DFT results

According to HSE06, HgS2Sn in P-3m1 has a calculated lowest direct band-gap energy E_dir of 0.966 eV. At the r2SCAN level, N4Ru3Zr in Cmmm (at p = 6 GPa) shows an a of 5.675 Å, a b-axis lattice constant of 8.695 Å, a c of 3.273 Å, a crystal density of 9.261 g/cc, a mean NN distance of 2.125 Å and a minimum first-shell distance around Ru of 2.072 Å. According to PBEsol, CaO4Ru in I4_1/amd (ε_biax = -2% in the (001) plane) has a cell volume per atom of 14 A^3/atom. According to PBEsol, Br6CsI in R-3 has a cell volume per atom of 35 A^3/atom. At the PBEsol level, Li4HF3 in Pm-3m (+1.5% uniaxial strain along [111]) shows a conduction-band effective mass of 1.24 m_e. According to HSE06@PBE, ordered Cd0.5Zn0.5S in P3m1 has a calculated VBM–CBM gap of 2.3 eV. According to r2SCAN, Sc3PtNi2 in P4/mmm has a bulk modulus B of 126 GPa. According to r2SCAN, AgB2Ba2O6 in C2/m has a cell volume per atom of 14 A^3/atom. At the PBEsol level, GaTi5 in Cmmm shows a density of states N(E) averaged over approximately EF ± 0.2 eV of 1.247 states/eV per atom, a Voigt–Reuss–Hill shear modulus of 47.49 GPa, an E_Hill of 126.1 GPa, a Voigt-Reuss-Hill Poisson ratio ν_VRH of 0.328, a polycrystalline longitudinal elastic wave velocity vl of 5.897 km/s and an aggregate shear-wave velocity VS of 2.984 km/s. At the r2SCAN level, Hf2N in I41/amd (+2.4% uniaxial strain along [110]) shows an a of 4.477 Å, a c of 9.324 Å, a crystal density of 13.20 g/cc, a mean NN distance of 2.202 Å, a minimum first-shell distance around Hf of 2.202 Å and a maximum first-shell Hf–neighbour separation r_max of 2.242 Å. At the PBEsol level, CuNi3Rh3 in Cm shows a magnetization M of 0.4 μ_B/atom. According to r2SCAN, Ba4RhAg3 in R-3m has an elastic constant C33 of 51.42 GPa, an elastic constant C44 of 12.36 GPa, a Voigt-Reuss-Hill Poisson ratio ν_VRH of 0.348, a polycrystalline longitudinal elastic wave velocity vl of 2.589 km/s, an aggregate shear-wave velocity VS of 1.249 km/s and a ΘD (elastic) of 132.2 K. At the HSE06 level, C2N3Ti5 in Immm (ε_biax = -3% in the (001) plane) shows a cell volume per atom of 9 A^3/atom. According to PBEsol, Ir6NbTi in P-6m2 has a cell volume per atom of 14 A^3/atom. According to PBEsol, ordered CuGe0.5Sn1.5O3 in Cm (remark: doubtful: it relaxed to a cell whose proportions differ from the given one's by over 8%) has a cell volume per atom of 16 A^3/atom. According to PBEsol, Cu3Pt in P4/nmm (ε_biax = +1.2% in the (001) plane) has a density of states N(E) averaged over approximately EF ± 0.2 eV of 0.516 states/eV per atom and an average in-plane stress (σxx + σyy)/2 (tensile > 0) of 1.107 GPa.